First-principles data

MACE-MPA-0 (machine-learned potential) predicts that Al₃PdTaTi (Amm2) has a lowest zone-center optical phonon frequency (negative if imaginary) of 85.28 cm⁻¹.
PET-MAD-S 1.6 (machine-learned potential) predicts that Ba2PtI (P21/m) has a Hill shear modulus of 11.84 GPa, an E_VRH of 31.05 GPa, a highest Γ-point phonon frequency of the simulation cell of 117.6 cm⁻¹, a ν (Hill average) of 0.311, a speed of sound (longitudinal, polycrystalline) of 2.528 km/s and a polycrystalline shear wave velocity of 1.324 km/s.